Computed values

When the reaction Si-C + HF → Si-F + H-C of one molecule with one Si-C bond in amorphous SiOCN with 11% H (modelled as Si40O40N18C10H14) (at one 1.98 Å bond picked for a low transition state, with the attacked Si bonded to 2 O, 1 N and 1 C, and the leaving C to 2 H and 2 Si at angles of 97°, 109° and 140° to the bond) is calculated with r2SCAN+rVV10 (remark: the glass is a bond-switching model), the zero-point correction to the energy of the molecule beside the bond before it reacts (relative to the free gas and the empty glass) is 0.08 eV, the zero-point correction to the transition-state energy (relative to the free gas and the empty glass) is -0.04 eV and the zero-point correction to the reaction energy (from the free gas and the empty glass) is 0.13 eV. We ran r2SCAN+rVV10 on the reaction Si-CH3 + H2O → Si-OH + CH4 of one molecule with one Si-CH3 bond in hydrogenated a-SiC containing 42 atom % H (Si₄₀C₄₄H₆₀ supercell) (for one 1.85 Å bond chosen for a low-energy transition state, attacked Si bonded to 4 C, leaving C bonded to 3 H and 1 Si at 105°, 111° and 116° to that bond) (remark: the glass is a bond-switching model) and found that its zero-point correction to the energy of the molecule beside the bond before it reacts (relative to the free gas and the empty glass) is 0.07 eV, its zero-point correction to the transition-state energy (relative to the free gas and the empty glass) is -0.05 eV and its zero-point correction to the reaction energy (from the free gas and the empty glass, with the by-product removed to the gas) is 0.00 eV. When the reaction Hf-O + H2 → Hf-H + H-O of one molecule with one Hf-O bond in HfSiO₄ in non-crystalline form (one scissile bond of 2.1 Å selected for a low-lying transition state, with 5 O around the target Hf and 3 Hf around the leaving O, whose other bonds are at 97° and 108° to it) is calculated with r2SCAN+rVV10 (remark: a learned potential made the glass), the zero-point correction to the energy of the molecule beside the bond before it reacts (relative to the free gas and the empty glass) is 0.12 eV. We ran r2SCAN+rVV10 on the reaction Si-H + H2 → Si-H + H2 of one molecule with one Si-H bond in amorphous SiN:H containing 20 at.% hydrogen (modeled as Si₄₄N₆₂H₂₆) (cleavage of one 1.48 Å bond chosen for a low-lying transition state, between an attacked Si bonded to 1 H and 3 N and a leaving H bonded to 1 Si) (remark: the glass is a bond-switching model) and found that its zero-point correction to the energy of the molecule beside the bond before it reacts (relative to the free gas and the empty glass) is 0.04 eV. When the reaction Si-O + HF → Si-F + H-O of one molecule with one Si-O bond in borosilicate glass with four B to 15 Si (modelled as Si30B8O72) (at one 1.63 Å bond picked for a low product, with the attacked Si bonded to 4 O, and the leaving O to 1 B and 1 Si at an angle of 137° to the bond) is calculated with r2SCAN+rVV10 (remark: the glass is a bond-switching model), the zero-point correction to the energy of the molecule beside the bond before it reacts (relative to the free gas and the empty glass) is 0.08 eV, the zero-point correction to the transition-state energy (relative to the free gas and the empty glass) is -0.01 eV and the zero-point correction to the reaction energy (from the free gas and the empty glass) is 0.13 eV. We ran r2SCAN+rVV10 on the reaction Si-N + H2 → Si-H + H-N of one molecule with one Si-N bond in amorphous SiBCN with 8% H (modelled as Si28B24N54C8H10) (at one 1.9 Å bond picked for a low product, with the attacked Si bonded to 3 N and 1 C, and the leaving N to 1 B and 2 Si at angles of 103° and 154° to the bond) (remark: the glass is a bond-switching model; other bonds change too; this glass's gap and easiest reactions may be those of defects) and found that its zero-point correction to the energy of the molecule beside the bond before it reacts (relative to the free gas and the empty glass) is 0.20 eV and its zero-point correction to the reaction energy (from the free gas and the empty glass) is 0.33 eV. We ran r2SCAN+rVV10 on the reaction Si-N + NH3 → Si-NH2 + H-N of one molecule with one Si-N bond in silicon-rich hydrogenated amorphous silicon nitride (SiN:H) with 13% H (modelled as Si52N56H16) (at one 1.75 Å bond picked for a low transition state, with the attacked Si bonded to 3 N and 1 Si, and the leaving N to 1 H and 2 Si at angles of 109° and 123° to the bond) (remark: the glass is a bond-switching model) and found that its zero-point correction to the energy of the molecule beside the bond before it reacts (relative to the free gas and the empty glass) is 0.15 eV. When the reaction Si-N + HF → Si-F + H-N of one molecule with one Si-N bond in Si₄O₅N₂ in non-crystalline form (single 1.62 Å bond picked for low TS energy, attacked Si 4-fold coordinated by N, leaving N 2-fold coordinated by Si, bond angle at that N 142°) is calculated with r2SCAN+rVV10 (remark: a learned potential made the glass), the zero-point correction to the energy of the molecule beside the bond before it reacts (relative to the free gas and the empty glass) is 0.07 eV. When the reaction Si-O + NH3 → Si-NH2 + H-O of one molecule with one Si-O bond in hybrid organosilica glass (SiCOH) with CH₂ substituted for one in four bridging oxygens (simulation cell Si₃₂C₁₆O₄₈H₃₂) (one bond selected for low E_product, r = 1.62 Å, θ(Si–O–Si) = 131°, nearest neighbors of attacked Si: 4 O, of leaving O: 2 Si) is calculated with r2SCAN+rVV10 (remark: the glass is a bond-switching model), the zero-point correction to the energy of the molecule beside the bond before it reacts (relative to the free gas and the empty glass) is 0.04 eV, the zero-point correction to the transition-state energy (relative to the free gas and the empty glass) is 0.05 eV and the zero-point correction to the reaction energy (from the free gas and the empty glass) is 0.06 eV. When the reaction Si-N + H2O → Si-OH + H-N of one molecule with one Si-N bond in hydrogenated amorphous silicon carbonitride (SiCN:H) with 21% H (modelled as Si46N32C26H28) (at one 1.79 Å bond picked for a low transition state and for a low product, with the attacked Si bonded to 1 H and 3 N, and the leaving N to 3 Si at angles of 89° and 120° to the bond) is calculated with r2SCAN+rVV10 (remark: the glass is a bond-switching model; this glass's gap and easiest reactions may be those of defects), the zero-point correction to the energy of the molecule beside the bond before it reacts (relative to the free gas and the empty glass) is 0.08 eV and the zero-point correction to the reaction energy (from the free gas and the empty glass) is 0.11 eV. We ran r2SCAN+rVV10 on the reaction Si-N + HCl → Si-Cl + H-N of one molecule with one Si-N bond in hydrogenated amorphous silicon carbonitride (SiCN:H) with 39% H (modelled as Si36N22C28H54) (at one 1.77 Å bond picked as typical, with the attacked Si bonded to 1 N and 3 C, and the leaving N to 3 Si at angles of 113° and 119° to the bond) (remark: the glass is a bond-switching model) and found that its zero-point correction to the energy of the molecule beside the bond before it reacts (relative to the free gas and the empty glass) is 0.03 eV and its zero-point correction to the reaction energy (from the free gas and the empty glass) is 0.14 eV. When the reaction Si-N + NH3 → Si-NH2 + H-N of one molecule with one Si-N bond in Si₂N₂O in non-crystalline form (one scissile bond of 1.79 Å selected for a low-lying transition state, with 4 N around the target Si and 3 Si around the leaving N, whose other bonds are at 93° and 156° to it) is calculated with r2SCAN+rVV10 (remark: a learned potential made the glass), the zero-point correction to the energy of the molecule beside the bond before it reacts (relative to the free gas and the empty glass) is 0.16 eV, the zero-point correction to the transition-state energy (relative to the free gas and the empty glass) is 0.04 eV and the zero-point correction to the reaction energy (from the free gas and the empty glass) is 0.11 eV. We ran r2SCAN+rVV10 on the reaction Si-O + HCl → Si-Cl + H-O of one molecule with one Si-O bond in p-OSG (SiCOH) with 2 CH3 per 3 Si (cell composition Si₂₇C₁₈O₄₅H₅₄) (a single typical 1.62 Å bond between the attacked Si (bound to 3 O, 1 C) and the leaving O (bound to 2 Si, bond angle 150°)) (remark: the glass is a bond-switching model) and found that its zero-point correction to the energy of the molecule beside the bond before it reacts (relative to the free gas and the empty glass) is 0.05 eV and its zero-point correction to the reaction energy (from the free gas and the empty glass) is 0.13 eV. When the reaction Ta-O + NH3 → Ta-NH2 + H-O of one molecule with one Ta-O bond in Ta₂O₅ in non-crystalline form (attack at the Ta of one TaO6 unit, 2.13 Å bond taken as typical, leaving O shared by 3 Ta at 98° and 147° to this bond) is calculated with r2SCAN+rVV10 (remark: a learned potential made the glass), the zero-point correction to the energy of the molecule beside the bond before it reacts (relative to the free gas and the empty glass) is 0.16 eV. We ran r2SCAN+rVV10 on the reaction Si-O + HCl → Si-Cl + H-O of one molecule with one Si-O bond in SiO₂ in non-crystalline form (single 1.62 Å bond picked for low TS energy, attacked Si 4-fold coordinated by O, leaving O 2-fold coordinated by Si, bond angle at that O 128°) (remark: a learned potential made the glass) and found that its zero-point correction to the energy of the molecule beside the bond before it reacts (relative to the free gas and the empty glass) is 0.03 eV and its zero-point correction to the reaction energy (from the free gas and the empty glass) is 0.15 eV. When the reaction Si-F + HF → Si-F + HF of one molecule with one Si-F bond in amorphous fluorinated silicon oxide (SiOF) with 7 at.% fluorine (simulation cell Si₃₆F₈O₆₈) (attack at a single representative 1.58 Å bond, on a four-coordinate Si with F at 1.58 Å and O at 1.60, 1.61 and 1.61 Å, departing F bound to 1 Si) is calculated with r2SCAN+rVV10 (remark: the glass is a bond-switching model), the zero-point correction to the energy of the molecule beside the bond before it reacts (relative to the free gas and the empty glass) is 0.05 eV and the zero-point correction to the transition-state energy (relative to the free gas and the empty glass) is 0.00 eV. When the reaction Si-O + H2O → Si-OH + H-O of one molecule with one Si-O bond in amorphous Al2SiO5 (at one 1.66 Å bond picked as typical, with the attacked Si bonded to 4 O, and the leaving O to 1 Si and 2 Al at angles of 106° and 116° to the bond) is calculated with r2SCAN+rVV10 (remark: a learned potential made the glass; other bonds change too), the zero-point correction to the energy of the molecule beside the bond before it reacts (relative to the free gas and the empty glass) is 0.16 eV. When the reaction Si-OH + HCl → Si-Cl + H2O of one molecule with one Si-OH bond in a-SiO₂ with OH:Si = 1:6 (Si₃₆O₇₅H₆ cell) (attack at Si in 4-fold O coordination, leaving O attached to 1 H and 1 Si with a bond angle of 125°, at one 1.61 Å bond selected for a low-energy TS) is calculated with r2SCAN+rVV10 (remark: the glass is a bond-switching model), the zero-point correction to the energy of the molecule beside the bond before it reacts (relative to the free gas and the empty glass) is 0.06 eV and the zero-point correction to the reaction energy (from the free gas and the empty glass, with the by-product removed to the gas) is 0.05 eV. When the reaction P=O + HF → P(F)-OH of one molecule with one P=O bond in phosphosilicate glass with one P to eight Si (modelled as Si32P4O74) (at one 1.46 Å bond picked for a low transition state, with the attacked P bonded to 4 O, and the double bond's O to 1 P) is calculated with r2SCAN+rVV10 (remark: the glass is a bond-switching model), the zero-point correction to the energy of the molecule beside the bond before it reacts (relative to the free gas and the empty glass) is 0.08 eV and the zero-point correction to the reaction energy (from the free gas and the empty glass) is 0.13 eV. When the reaction Si-O + H2O → Si-OH + H-O of one molecule with one Si-O bond in amorphous SiOₓ with x = 1.75 (modelled as Si40O70) (at one 1.63 Å bond picked for a low transition state, with the attacked Si bonded to 4 O, and the leaving O to 2 Si at an angle of 137° to the bond) is calculated with r2SCAN+rVV10 (remark: the glass is a bond-switching model), the zero-point correction to the energy of the molecule beside the bond before it reacts (relative to the free gas and the empty glass) is 0.07 eV, the zero-point correction to the transition-state energy (relative to the free gas and the empty glass) is -0.01 eV and the zero-point correction to the reaction energy (from the free gas and the empty glass) is 0.09 eV. We ran r2SCAN+rVV10 on the reaction B-O + NH3 → B-NH2 + H-O of one molecule with one B-O bond in borophosphosilicate glass (BPSG) with 3 B and 2 P atoms per 14 Si atoms (Si₂₈B₆P₄O₇₅ cell) (one site chosen for a low-lying TS, bond length 1.37 Å, attacked B neighbors: 3 O, leaving O neighbors: 1 B + 1 Si, B–O–Si angle: 144°) (remark: the glass is a bond-switching model) and found that its zero-point correction to the energy of the molecule beside the bond before it reacts (relative to the free gas and the empty glass) is 0.18 eV and its zero-point correction to the reaction energy (from the free gas and the empty glass) is 0.13 eV. When the reaction Y-O + H2O → Y-OH + H-O of one molecule with one Y-O bond in Y₂Si₂O₇ in non-crystalline form (one typical site: 2.19 Å bond, attacked Y with 7 O neighbors, leaving O with 1 Si and 2 Y neighbors, angles to the bond 108° and 141°) is calculated with r2SCAN+rVV10 (remark: a learned potential made the glass; other bonds change too), the zero-point correction to the energy of the molecule beside the bond before it reacts (relative to the free gas and the empty glass) is 0.11 eV. When the reaction Si-O + HF → Si-F + H-O of one molecule with one Si-O bond in Hf₂Si₂O₅N₂ in non-crystalline form (at one 1.64 Å bond picked for a low transition state and for a low product, with the attacked Si bonded to 3 O and 1 N, and the leaving O to 1 Si and 2 Hf at angles of 90° and 138° to the bond) is calculated with r2SCAN+rVV10 (remark: a learned potential made the glass), the zero-point correction to the energy of the molecule beside the bond before it reacts (relative to the free gas and the empty glass) is 0.06 eV. When the reaction La-O + NH3 → La-NH2 + H-O of one molecule with one La-O bond in amorphous LaAlO3 (at one 2.37 Å bond picked for a low product, with the attacked La bonded to 6 O, and the leaving O to 4 La at angles of 96°, 115° and 138° to the bond) is calculated with r2SCAN+rVV10 (remark: a learned potential made the glass; other bonds change too), the zero-point correction to the energy of the molecule beside the bond before it reacts (relative to the free gas and the empty glass) is 0.16 eV. We ran r2SCAN+rVV10 on the reaction Si-N + HF → Si-F + H-N of one molecule with one Si-N bond in Si₃N₄ in non-crystalline form (one scissile bond of 1.66 Å selected for a low-lying transition state, with 4 N around the target Si and 3 Si around the leaving N, whose other bonds are at 113° and 121° to it) (remark: a learned potential made the glass) and found that its zero-point correction to the energy of the molecule beside the bond before it reacts (relative to the free gas and the empty glass) is 0.06 eV. When the reaction Si-Si + NH3 → Si-NH2 + H-Si of one molecule with one Si-Si bond in x = 1.5 composition of a-SiOₓ modeled by Si₄₄O₆₆ (single site chosen for a low-energy TS: bond length 2.42 Å, Si under attack bound to 2 O and 2 Si, departing Si bound to 2 O and 2 Si with angles of 101°, 105° and 125° to that bond) is calculated with r2SCAN+rVV10 (remark: the glass is a bond-switching model; other bonds change too), the zero-point correction to the energy of the molecule beside the bond before it reacts (relative to the free gas and the empty glass) is 0.14 eV. When the reaction Si-C + HF → Si-F + H-C of one molecule with one Si-C bond in silicon oxycarbide (amorphous, 9 at% C, 0 at% H, model formula Si₄₂C₁₀O₆₄) (at one 1.98 Å bond picked for a low product, with the attacked Si bonded to 3 O and 1 C, and the leaving C to 4 Si at angles of 108°, 108° and 120° to the bond) is calculated with r2SCAN+rVV10 (remark: the glass is a bond-switching model), the zero-point correction to the energy of the molecule beside the bond before it reacts (relative to the free gas and the empty glass) is 0.08 eV, the zero-point correction to the transition-state energy (relative to the free gas and the empty glass) is 0.01 eV and the zero-point correction to the reaction energy (from the free gas and the empty glass) is 0.14 eV. We ran r2SCAN+rVV10 on the reaction Ge-O + H2 → Ge-H + H-O of one molecule with one Ge-O bond in amorphous GeO2 (at one 1.75 Å bond picked as typical, with the attacked Ge bonded to 4 O, and the leaving O to 2 Ge at an angle of 132° to the bond) (remark: a learned potential made the glass) and found that its zero-point correction to the energy of the molecule beside the bond before it reacts (relative to the free gas and the empty glass) is 0.04 eV. When the reaction Ti-O + H2O → Ti-OH + H-O of one molecule with one Ti-O bond in TiSi₂O₆ in non-crystalline form (local environment of one typical 1.79 Å bond: 4 O around the attacked Ti, 1 Si and 1 Ti on the leaving O, whose remaining bond makes 165° with that bond) is calculated with r2SCAN+rVV10 (remark: a learned potential made the glass; other bonds change too; counted from a lower form of the glass), the zero-point correction to the energy of the molecule beside the bond before it reacts (relative to the free gas and the empty glass) is 0.12 eV. When the reaction Al-O + H2O → Al-OH + H-O of one molecule with one Al-O bond in amorphous Al3O3N (at one 1.79 Å bond picked as typical, with the attacked Al bonded to 2 O and 2 N, and the leaving O to 3 Al at angles of 89° and 131° to the bond) is calculated with r2SCAN+rVV10 (remark: a learned potential made the glass; other bonds change too), the zero-point correction to the energy of the molecule beside the bond before it reacts (relative to the free gas and the empty glass) is 0.13 eV. We ran r2SCAN+rVV10 on the reaction In-O + H2O → In-OH + H-O of one molecule with one In-O bond in InGaZnO₄ in non-crystalline form (single representative site, r(In–O) = 2.19 Å, 6 O on the attacked In, 4 In on the leaving O, angles to the bond 108°/112°/139°) (remark: a learned potential made the glass; other bonds change too) and found that its zero-point correction to the energy of the molecule beside the bond before it reacts (relative to the free gas and the empty glass) is 0.10 eV. We ran r2SCAN+rVV10 on the reaction Na-O + H2O → Na-OH + H-O of one molecule with one Na-O bond in Na₂Si₂O₅ in non-crystalline form (for cleavage of one typical Na–O bond of length 2.2 Å, Na center bound to 6 O, departing O bound to 1 Si and 3 Na, angles at O of 93°, 103° and 124° to the bond) (remark: a learned potential made the glass; other bonds change too) and found that its zero-point correction to the energy of the molecule beside the bond before it reacts (relative to the free gas and the empty glass) is 0.12 eV.